Simulation summary

Calculations on LaFe2 [Fd-3m] (spins ferromagnetic) with GGA-PBEsol yield an electronic DOS in a window of about ±0.2 eV centered on the Fermi energy of 1.104 states/eV per atom, a spin polarization near the Fermi level of -44.57 % and a maximum local spin moment of 2.034 Bohr magnetons.